Calculated properties

When a Sb_In center in L12 Ni3In (1/8 substitution) is calculated with r2SCAN (remark: doubtful: the average over energy may be far from the value at the Fermi level itself, and can even change the other way), the electron spin polarization in an energy window around E_F is -46.89 %. We ran PBEsol on Cu substituting for Pt (site 1 of 2) in RhPt3 (P4/mmm) (under +2.4% of biaxial strain in the (001) plane, 1 in 24) and found that its N(E) within ~0.4 eV of E_F is 1.543 states/eV per atom. When a neutral S-on-Se antisite in Cd3ZnS3Se (Amm2) (32-atom cell) is calculated with HSE06, the computed widest gap in the density of states around E_F is 1.905 eV and the computed gap between the highest occupied and lowest unoccupied levels is 1.905 eV. When As1 P1 Sr2 Zn1(1 0 0) (P21/m) (thickness t = 21.1 Å) is calculated with HISS, the ionization energy is 3.5 eV.